First-principles data

According to rev-vdW-DF2, Cu(P(CH3)3)(acac) adsorbed on Al-terminated θ-CuAl2(001) precovered with 2.7 CH3CH(CH2)CH3 per nm² (1.83 nm² cell, acac: acetylacetonate) (remark: the surface itself rearranges; a bond is so stretched that an adsorbate may be little more than its pieces; the layer rearranges into a higher form than its reference, and a lower one may exist; an adsorbed state may be short-lived; it may split as it lands; the search may have missed a lower arrangement of the layer) has a shortest adsorbate-to-substrate Cu–Al bond distance of 2.43 angstrom, a shortest adsorbate-to-substrate O–Al bond distance of 1.83 angstrom, a shortest adsorbate-to-substrate C–Al bond distance of 2.09 angstrom, a longest C-C bond length in the adsorbate of 1.52 angstrom, a d_max(C-O) within the adsorbate of 1.52 angstrom and a d(Cu–P) in the adsorbate of 2.26 angstrom.